First-principles data

Crystal & Symmetry & System & Method & Remark & Result \\
\hline
ZrPbIn₂O₆ & No. 146 & on the lattice of Sc2PbZrO6 & G0W0+BSE & - & median photon energy of the optical transitions 6.924 eV \\
SrAu₄As₂ & No. 166 & - & PET-MAD-S 1.6 (machine-learned potential) & - & B0 71 GPa \\
Cs2PdF6 & Fm-3m & - & SCAN+rVV10 & - & computed minimum direct energy gap 3.040 eV \\
Ti₂YN₃ & No. 139 & on the lattice of YZr2N3 & DFT-PBEsol & - & DOS near EF (about ±0.2 eV) 0.456 states/eV per atom \\
CuPt₅P & No. 123 & - & DFT-r2SCAN & - & crystallographic density Dx 17.07 g/cm^3; average nearest-neighbor distance 2.516 Å; length of lattice vector a 3.874 Å; unit-cell parameter c 6.933 Å; average Cu-site bond length (12 nearest neighbors) 2.772 Å \\
CoIr₂Nb & No. 40 & - & DFT-PBEsol & - & DOS near EF (about ±0.2 eV) 0.587 states/eV per atom; G_VRH 169.2 GPa; Hill Young's modulus EH 430.4 GPa; Poisson's ratio (Voigt–Reuss–Hill average) 0.272; polycrystalline longitudinal sound velocity 5.777 km s⁻¹; isotropic aggregate VS 3.234 km s⁻¹ \\
BeMgSe₂ & No. 122 & - & BEEF-vdW & - & direction-averaged hole mass mh (harmonic mean) 0.577 m0 \\
MnHf₂Se₃S₃ & No. 8 & - & rVV10 & without LO-TO splitting & ω_max(Γ) 313 cm-1 \\
Ti2S3 & R-3c & - & PET-OMAD-S (machine-learned potential) & - & average volume per atom 17.1 A^3/atom \\
SnIr & No. 166 & - & RPA@r2SCAN & - & relative energy vs. the Cmcm polymorph 304.6 meV per atom \\
AlK₂F₆ & No. 164 & - & SevenNet-0 (machine-learned potential) & - & elastic constant C44 8.29 GPa; Poisson's ratio (Voigt–Reuss–Hill average) 0.328; polycrystalline longitudinal sound velocity 4.297 km s⁻¹; isotropic aggregate VS 2.174 km s⁻¹; ΘD (elastic) 295.5 K \\
ZnBeCu₄Ge₂Se₆Te₂ & No. 6 & +0.8% biaxial strain in the (001) plane & DFT-r2SCAN & - & distance from copper to the furthest atom in its first coordination sphere 2.542 Å; lattice strain Δd/d0 of the (001) planes -0.492 % \\